Simulation summary

HSE06 ΔSCF on r²SCAN geometries predicts that an O atom (neighbours Ga at 1.82 Å (which has 4 O), Zn at 1.92 Å (4 O), In at 2.14 Å (6 O); 3.97 Å from the defect) at interstitial H (charge -1; as H on metal; nearest metals Zn at 1.7 Å, In at 1.8 Å, Zn at 2.9 Å, In at 3.2 Å and Ga at 3.3 Å) in amorphous InGaZnO4 of low density (4.75 g/cm³) (remark: not checked against measurements; a learned potential made the glass; usually not the lowest form at this charge; without the cell's charged background, about 0.2 eV higher per unit of positive charge) has a core-level O 1s binding-energy shift (relative to its element's mean in the defect-free film) of -0.63 eV.

r²SCAN ΔSCF on r²SCAN+rVV10 geometries predicts that an O atom (in C2H6InO3; bonded to 2 O) of the adsorbed product of the step O-InMe2* + O3 → O-InMe(OOOMe)* (earlier: InMe3 binds at O-H and loses Me as CH4) on α-cristobalite SiO₂(101) slab with single (Q3) silanols at a coverage of 4.9 nm⁻² (coverage 0.61 per nm²) (remark: not checked against measurements; the product may have lower forms) has a core-level O 1s binding-energy shift (relative to O bonded to 2 O in gaseous O3) of -6.85 eV, an initial-state part of the O 1s shift (relative to O bonded to 2 O in gaseous O3) of -4.77 eV and a final-state (screening) part of the O 1s shift (relative to O bonded to 2 O in gaseous O3) of -2.08 eV.

r²SCAN ΔSCF gives a C atom occupying an Al lattice site complexed with an interstitial H atom in corundum (Al₂O₃) (charge +2, atom: O with 1 C at 1.29 Å and 2 Al at 1.98 to 1.99 Å, 1.3 Å from the defect) (remark: such values missed their lab check) a core-level O 1s binding-energy shift (relative to the perfect crystal) of 3.38 eV, an initial-state part of the O 1s shift (relative to the perfect crystal) of 3.32 eV and a final-state (screening) part of the O 1s shift (relative to the perfect crystal) of 0.06 eV.